Calculated properties

## wurtzite GaN (space group P63mc), interstitial N, charge +1, Cs symmetry, local vibrational mode: the highest of 2, mainly a stretch of N-N
r²SCAN results
share of the mode's kinetic energy (on an N 1.26 Å from the defect's N): 0.51
share of the mode's kinetic energy (on the defect's N): 0.49
angle of the motion from the c axis (for the defect's N): 56 degrees

## alpha-quartz SiO2 (space group P3221), Al on Si's site next to C on Si's site, charge 0, C1 symmetry, local vibrational mode: the highest of 2, mainly a stretch of O-C
r²SCAN results
share of the mode's kinetic energy (on the defect's C): 0.67
share of the mode's kinetic energy (on an O 1.24 Å from the defect's C): 0.30
angle of the motion from the c axis (for the defect's C): 47 degrees